First-principles data

tetragonal thallium gallium telluride [#140]
functional: r²SCAN
optical dielectric constant calculated with r2SCAN: 11.10

tetragonal Cu2BaO2 [#141]
functional: HSE06
ω_max(Γ) in HSE06 without LO-TO splitting: 607 1/cm
IR intensity of the strongest mode (HSE06): 539 km/mol per formula unit
total IR intensity per unit volume (HSE06): 20.68 km/mol per Å³
HSE06 intensity of the strongest IR band as a share of the total IR intensity: 31 %

rhombohedral ZrPdF6 [#148]
functional: r2SCANh
maximum atomic magnetic moment μ_max: 1.50 μ_B
volume magnetization μ0M: 0.00 T
energy of the lowest non-ferromagnetic order relative to the ferromagnetic state: -5 meV per magnetic atom

tetragonal silver orthovanadate [#121]
functional: HSE06
calculated smallest direct gap: 2.35 eV

Sr2InTaO6 [P21/c]
functional: r²SCAN
shear elastic modulus: 80 GPa
E-modulus: 206 GPa

monoclinic Sn9TiO20 [#12]
functional: r²SCAN
lattice thermal conductivity along the a axis at 300 K from the Boltzmann transport equation with r2SCAN: 26.06 W/mK
κL along b at 300 K (r2SCAN, phonon BTE): 23.43 W/mK
lattice thermal conductivity along the c axis at 300 K (BTE, r2SCAN): 21.70 W/mK
thermal-conductivity-weighted median phonon mean free path at 300 K from r2SCAN BTE calculations: 72.6 nm
isotropic average of the lattice thermal conductivity tensor at 300 K without isotopic disorder (phonon Boltzmann equation, r2SCAN meta-GGA): 24.53 W/mK
4-phonon to total scattering rate ratio for heat-carrying modes (phonon BTE, r2SCAN, 300 K): 3.5 %

(0001) hexagonal TaLiO2 surface [#194]
functional: r²SCAN
surface energy σ: 1.14 J m⁻²

tetragonal SnIn2ZnP4 [#82]
functional: r2SCANh
high-frequency relative permittivity: 9.40
lowest zone-center optical phonon frequency: 78 1/cm
highest Γ-point phonon frequency including LO–TO splitting: 362 1/cm